Simulation summary

Crystal & Space group & Method & Result \\
\hline
Mg2Pd3In & P-3m1 & r²SCAN & second-order elastic constant C$_{11}$ 182 GPa; second-order elastic constant C$_{12}$ 89.0 GPa; second-order elastic constant C$_{13}$ 73.5 GPa; second-order elastic constant C$_{33}$ 207 GPa; second-order elastic constant C$_{44}$ 28.8 GPa; second-order elastic constant C$_{14}$ -26.3 GPa \\
F$_{6}$InMo & R$\bar{3}$, rhombohedral & r2SCAN+U & second-order elastic constant C$_{11}$ 43.4 GPa; second-order elastic constant C$_{12}$ -2.5 GPa; second-order elastic constant C$_{13}$ 26.3 GPa; second-order elastic constant C$_{33}$ 70.4 GPa; second-order elastic constant C$_{44}$ 42.0 GPa; second-order elastic constant C$_{14}$ -20.0 GPa \\
Au$_{2}$Mg$_{8}$Ru & Immm, orthorhombic & r²SCAN & second-order elastic constant C$_{11}$ 119 GPa; second-order elastic constant C$_{12}$ 45.1 GPa; second-order elastic constant C$_{13}$ 56.1 GPa; second-order elastic constant C$_{22}$ 101 GPa; second-order elastic constant C$_{23}$ 60.0 GPa; second-order elastic constant C$_{33}$ 78.8 GPa \\
B$_{4}$FeW$_{3}$ & Pmm2, orthorhombic & r²SCAN & second-order elastic constant C$_{44}$ 205 GPa; second-order elastic constant C$_{55}$ 199 GPa; second-order elastic constant C$_{66}$ 252 GPa \\